{"compound": "monoclinic F5 Mn1 V1", "space_group": "C2/c", "method": "PBE+U", "lattice constant a [Å]": 8.867, "lattice constant b [Å]": 6.399, "lattice constant c [Å]": 7.677, "β of the conventional cell [°]": 115.9}
{"compound": "rhombohedral LiNO₃ (lithium nitrate)", "space_group": "R3̄c", "method": "LDA", "hole mass (harmonic mean over directions) [m_e]": 3.647}
{"compound": "orthorhombic C3 Ge2 Si3", "space_group": "Cmm2", "system": "+1.5% isotropic strain within the (001) plane", "method": "HSE06", "calculated band gap [eV]": 0.49}
{"compound": "alpha-trisilicon tetranitride", "space_group": "P31c", "system": "-1.5% isotropic strain within the (0001) plane", "method": "PET-OMAD-S+D3(BJ) (machine-learned potential)", "energy relative to the unstrained cell [meV/atom]": 6.763, "mean in-plane stress, positive in tension [GPa]": -7.005}